First-principles data

According to r2SCAN+rVV10, CsNiGe4As6Te18 in P-3m1 has a bulk modulus of 10 GPa.